[r2SCAN+rVV10] GaN(0001) with F at three quarters of a monolayer relative to the top Ga layer, etch step *GaF + HF(g) → *GaF-F + H (on 1 N) (HF splitting its H-F bond), at a site where one Ga atom starts bonded to F at 1.77, N at 1.95, N at 1.97, N at 1.97 Å, 1.05 nm² cell (remark: the polar slab has an unscreened field; the saddle covers only a later part of the step): gallium-fluorine distance in the transition-state geometry, for the bond that forms = 1.91 Å, r(F-H) at the TS, bond broken = 1.14 Å, minimum possible magnitude of the TS imaginary frequency = 805 1/cm